DFT results

Compound & Symmetry & System & Theory & Calculated band gap [eV] \\
\hline
WPt2 & Immm & +1% biaxial strain in the (001) plane & HSE12 & 0.0 \\
BaCa3Ge8 & R32 & -3% uniaxial strain along [0001] & mBJ & 0.0 \\